Calculated properties

Compound	Symmetry	Theory	Result
Mg4NiCu	P6222	DFT-r2SCAN	⟨q_Bader⟩(Mg) 1.36 e; ⟨q_Bader⟩(Ni) -2.83 e; ⟨q_Bader⟩(Cu) -2.63 e
FrTl3Br8	P-3m1	r2SCAN+rVV10	shortest Tl–Br bond length 2.57 angstrom; shortest Fr–Br bond length 3.72 angstrom
Na2ZrF6	P21/c	DFT-r2SCAN	Zr 4d orbital occupancy per atom 1.5; occupied Zr 4d band center relative to the valence band maximum -2.61 eV; F 2p orbital occupancy per atom 5.6; occupied F 2p band center relative to the valence band maximum -1.40 eV
Zr2FeIr	P4/mmm	DFT-r2SCAN	ΔHf -0.53 eV atom⁻¹